TASK run on Sn_Ga defect near the interface between amorphous Al2O3 and the amorphous InGa3Zn2O8 beneath it, 6.3 Å deep in a-InGa3Zn2O8, measured from interface 1 (remark: one site in one model; shallow levels aren't counted) finished: stable charge across the gap of amorphous InGa3Zn2O8 = 1 e
TASK run on interstitial H near the interface of amorphous HfO2 on amorphous InGa3Zn2O8, 1.9 Å into the amorphous InGa3Zn2O8 from interface 2, bonded to 1 O at charge +1, bonded to 1 In at charge -1 (remark: one site in one model; shallow levels aren't counted; includes a wider rearrangement of the stack) finished: stable charge across the gap of amorphous InGa3Zn2O8 = 1 e